At the HSE06@PBE level, ordered AlP0.5Sb0.5 in R3m (-3% axial strain along [0001] at fixed cross-section) shows a calculated min. direct gap of 1.062 eV.

According to PBE+D4, AgSe3 in P4/mmm (remark: without LO-TO splitting) has a highest-frequency Γ mode without LO–TO splitting of 211 cm⁻¹.

According to MACE-MPA-0 (machine-learned potential), CoCu3Al8 in C2 has a bulk elastic modulus of 111 GPa.

According to GGA-PBEsol, Cr3Fe3Ni2C2 in P-4m2 (+1.6% strain applied along the [110] axis) (remark: doubtful) has a total magnetic moment per atom of 0.56 μB/atom.